Q: What does r2SCAN meta-GGA give for Hf5Mo [Cmmm]?
A: The density is 12.98 g/cm³, the mean distance to the nearest neighbour is 2.870 Å, the lattice constant a is 4.920 Å, the lattice constant b is 15.28 Å, the lattice constant c is 3.365 Å and the mean distance from the Hf site to its 14 nearest neighbours is 3.248 Å.